Calculated properties

We ran DFT-r2SCAN on ZrSi2 on InAlAs2(001) and found that its interfacial energy is -0.05 J m-2.
We ran DFT-r2SCAN on the CdZnTe2(001)–calcium monosilicide interface and found that its interfacial energy is -1.35 J m-2.